{"formula": "orthorhombic Li2NiO2", "case": "neutral v_O, 45-atom host supercell, chemical potentials taken from the elemental phases", "xc": "GGA-PBEsol", "defect formation energy [eV]": 3.8}
{"formula": "ordered Pt2Ge1.5Si1.5", "sg": "P-6m2", "case": "neutral v_Ge (6-fold site), 30-atom host supercell, chemical potentials taken from the elemental phases", "xc": "GGA-PBE", "defect formation energy [eV]": 1.1}
{"formula": "VWGe2Si2", "sg": "Amm2", "case": "neutral Ge-on-V antisite, 36-atom cell, from the pure elements", "xc": "PET-MAD-S 1.6 (machine-learned potential)", "defect formation energy [eV]": 3.8}
{"formula": "beta-Ge3N4", "sg": "P63/m", "case": "neutral v_Ge, in the germanium-rich limit, using a cell of 28 atoms", "xc": "GGA-PBEsol", "remark": "doubtful: it includes the strain energy of another functional's geometry", "defect formation energy [eV]": 9.4}
{"formula": "N2 Sc1 Ta1", "sg": "P63/mmc", "case": "neutral v_N, 32-atom host supercell, chemical potentials taken from the elemental phases", "xc": "SevenNet-0 (machine-learned potential)", "defect formation energy [eV]": 3.6}
{"formula": "ordered Ga0.5Al0.5N", "sg": "P3m1", "case": "neutral Ga_i, 36-atom host supercell, chemical potentials taken from the elemental phases", "xc": "GGA-PBE", "defect formation energy [eV]": 8.8}
{"formula": "MgCd2S2Se", "sg": "Cm", "case": "neutral Se vacancy, under -2.4% of biaxial strain in the (11-20) plane (on the ordered crystal's own axes), 24-atom cell, from the pure elements", "xc": "GGA-PBEsol", "defect formation energy [eV]": 2.4}
{"formula": "C1 Ge1 Si2", "sg": "P3m1", "case": "neutral v_C, 36-atom host supercell, chemical potentials taken from the elemental phases", "xc": "SevenNet-0 (machine-learned potential)", "remark": "doubtful: it relaxed to a cell whose proportions differ from the given one's by over 8%", "defect formation energy [eV]": -1.0}